First-principles data

formula & case & theory & remark & result \\
\hline
amorphous Ga2O3 & Ga atom (bonded to 4 O and 1 H; to 5 O without the defect; 1.93 Å from the defect) at an O vacancy with one H 2.9 Å away (charge -1; as H on metal; the missing O was bonded to 3 Ga; the metals nearest to the vacant site are Ga at 1.3 Å, Ga at 1.6 Å, Ga at 2.6 Å, Ga at 3.5 Å and Ga at 3.5 Å) & r²SCAN & such values missed their lab check; a learned potential made the glass; metals trap two of the electrons & quadrupole coupling C_Q of ⁷¹Ga -20.3 MHz; field-gradient asymmetry η 0.37 \\
amorphous In-Ga-Zn oxide (In:Ga:Zn = 1:2:1) & Ga atom (neighbours O at 1.83, 1.90 and 1.93 Å; H at 1.54 Å; nearest metal Zn at 2.82 Å; 1.54 Å from the defect) at an O vacancy holding one H (charge +1; as H on metal; the missing O was bonded to 1 In and 2 Ga; nearest metals Ga at 1.7 Å, In at 2.7 Å, Ga at 2.9 Å, Ga at 3.0 Å and Zn at 3.1 Å) & HSE06 on r2SCAN geometries & such values missed their lab check; a learned potential made the glass & quadrupole coupling C_Q of ⁷¹Ga -33.5 MHz; field-gradient asymmetry η 0.59 \\
a-Ga-Zn-O (cation ratio Ga:Zn = 5:1) & Ga atom (bonded to 5 O; 4.00 Å from the defect) at interstitial H (charge +1; as a hydroxyl; nearest metals Ga at 2.4 Å, Zn at 2.6 Å, Ga at 2.6 Å, Zn at 3.1 Å and Ga at 3.1 Å) & r²SCAN & such values missed their lab check; a learned potential made the glass; includes a lasting rearrangement of the glass & quadrupole coupling C_Q of ⁷¹Ga 13.8 MHz; field-gradient asymmetry η 0.85 \\
amorphous Ga-Zn oxide (Ga:Zn = 1:2) & Ga atom (bonded to 5 O; 3.73 Å from the defect) at interstitial H (charge -1; as H on metal; nearest metals Zn at 1.6 Å, Ga at 2.9 Å, Zn at 3.0 Å, Zn at 3.2 Å and Ga at 3.4 Å) & HSE06 on r2SCAN geometries & such values missed their lab check; a learned potential made the glass; usually not the lowest form at this charge & quadrupole coupling C_Q of ⁷¹Ga 20.9 MHz \\